## Au<sub>2</sub>In<sub>2</sub>O<sub>3</sub>S<sub>3</sub> [#5]
RPBE results
remark: doubtful: it includes the strain energy of another functional's geometry
heat of formation: -0.4 eV per atom

## RuCo2NiSi8 [R3m]
PBEsol results
heat of formation: -0.5 eV per atom